formula & symmetry & case & functional & highest principal long-wave refractive index & energy of the single oscillator that stands for its dispersion [eV] \\
\hline
Sc2(CN2)3 & R-3c & - & r2SCAN with the gap of HSE06, with independent particles & 2.50 & 6.4 \\
orthorhombic silver metasilicate & P2$_1$2$_1$2$_1$, no. 19 & - & r2SCAN with the gap of HSE06, with independent particles & 2.02 & 7.0 \\
orthorhombic Ba2 S4 Ti1 & Pnma, no. 62 & - & r2SCAN+rVV10 with the gap of HSE06, with independent particles & 2.38 & 5.7 \\
orthorhombic barium disilicide & - & - & r2SCAN with the gap of HSE06, with independent particles & 3.40 & 3.0 \\
Ba3SrNb2O9 & P63/m & - & r2SCAN with the gap of HSE06, with independent particles & 1.99 & 9.3 \\
KNaLaTaO5 & P4/nmm & - & r2SCAN with the gap of HSE06, with independent particles & 1.84 & 10.1 \\
orthorhombic O6 Pb1 Ti2 & Pbcn, no. 60 & - & r2SCAN with the gap of HSE06, with independent particles & 2.46 & 6.2 \\
Ba3SiO5 & I4/mcm & gap: G0W0 & r2SCAN with the gap of G₀W₀@r2SCAN, with independent particles & 1.81 & 11.7 \\
orthorhombic Bi1 Ca1 O5 Ta1 & Pbca, no. 61 & - & r2SCAN with the gap of HSE06, with independent particles & 2.10 & 8.2 \\
tetragonal Ba4 Bi3 K1 O1 & I4/mcm, no. 140 & - & r2SCAN with the gap of HSE06, with independent particles & 2.85 & 3.4 \\
half-Heusler LiMgBi & - & - & r2SCAN+rVV10 with the gap of HSE06, with independent particles & 3.17 & 3.3 \\
trigonal barium tetragermanate & P321, no. 150 & - & r2SCAN with the gap of HSE06, with independent particles & 1.76 & 11.5 \\
tetragonal Cu2 Si1 Te4 Zn1 & I$\bar{4}$, no. 82 & - & r2SCAN with the gap of HSE06, with independent particles & 3.13 & 3.6 \\
orthorhombic As2 Ba2 Zn1 & Ibam, no. 72 & - & r2SCAN with the gap of HSE06, with independent particles & 3.13 & 3.3 \\
orthorhombic N3 Ta1 Zn2 & Cmc2$_1$, no. 36 & - & r2SCAN with the gap of HSE06, with independent particles & 2.49 & 7.2 \\
orthorhombic O7 Sr3 Zr2 & Cmcm, no. 63 & gap: own & r2SCAN, with independent particles & 2.03 & 8.3 \\